DFT results

Calculations on CsBa3VAs4 (space group P-43n) (temperature: 300) with Boltzmann equation in PET-MAD, on a structure that the potential relaxed and DFT didn't yield an average phonon thermal conductivity at 300 K from Boltzmann transport with an ML potential of 0.67 W/(m·K), a largest principal value of the lattice thermal conductivity tensor at 300 K (machine learning interatomic potential, phonon BTE) of 0.67 W/(m·K), a lattice contribution to the thermal conductivity at 300 K, minimized over direction (Boltzmann equation, ML interatomic potential) of 0.67 W/(m·K), a ratio of largest to smallest principal lattice thermal conductivity at 300 K from the phonon Boltzmann equation with a machine-learnt potential of 1.00, an average isotopically pure lattice thermal conductivity at 300 K (BTE, machine-learning potential) of 0.67 W/(m·K) and an average phonon linewidth as a percentage of frequency at 300 K from a BTE calculation with a machine learning potential (MLP) of 2.73 %.

With Boltzmann equation in PET-MAD, on a structure that the potential relaxed and DFT didn't, we obtain for Mg2Pt3O8 (space group R-3m) (temperature: 300) an average phonon thermal conductivity at 300 K from Boltzmann transport with an ML potential of 18.74 W/(m·K), a largest principal value of the lattice thermal conductivity tensor at 300 K (machine learning interatomic potential, phonon BTE) of 23.22 W/(m·K), a lattice contribution to the thermal conductivity at 300 K, minimized over direction (Boltzmann equation, ML interatomic potential) of 9.77 W/(m·K), a ratio of largest to smallest principal lattice thermal conductivity at 300 K from the phonon Boltzmann equation with a machine-learnt potential of 2.38, an average isotopically pure lattice thermal conductivity at 300 K (BTE, machine-learning potential) of 18.88 W/(m·K) and an average phonon linewidth as a percentage of frequency at 300 K from a BTE calculation with a machine learning potential (MLP) of 1.63 %.

Calculations on LiBC (lithium borocarbide) (space group P-6m2) (temperature: 300) with Boltzmann equation in PET-MAD, on a structure that the potential relaxed and DFT didn't yield an average phonon thermal conductivity at 300 K from Boltzmann transport with an ML potential of 77.86 W/(m·K), a largest principal value of the lattice thermal conductivity tensor at 300 K (machine learning interatomic potential, phonon BTE) of 105.64 W/(m·K), a lattice contribution to the thermal conductivity at 300 K, minimized over direction (Boltzmann equation, ML interatomic potential) of 22.30 W/(m·K), a ratio of largest to smallest principal lattice thermal conductivity at 300 K from the phonon Boltzmann equation with a machine-learnt potential of 4.74, an average isotopically pure lattice thermal conductivity at 300 K (BTE, machine-learning potential) of 85.72 W/(m·K) and an average phonon linewidth as a percentage of frequency at 300 K from a BTE calculation with a machine learning potential (MLP) of 0.99 %.

Calculations on Nd2NiO4 (space group P42/ncm) (temperature: 300) with Boltzmann equation in PET-OMat, on a structure that the potential relaxed and DFT didn't yield an average phonon thermal conductivity at 300 K from Boltzmann transport with an ML potential of 2.42 W/(m·K), a largest principal value of the lattice thermal conductivity tensor at 300 K (machine learning interatomic potential, phonon BTE) of 2.46 W/(m·K), a lattice contribution to the thermal conductivity at 300 K, minimized over direction (Boltzmann equation, ML interatomic potential) of 2.35 W/(m·K), a ratio of largest to smallest principal lattice thermal conductivity at 300 K from the phonon Boltzmann equation with a machine-learnt potential of 1.05, an average isotopically pure lattice thermal conductivity at 300 K (BTE, machine-learning potential) of 2.43 W/(m·K) and an average phonon linewidth as a percentage of frequency at 300 K from a BTE calculation with a machine learning potential (MLP) of 5.12 %.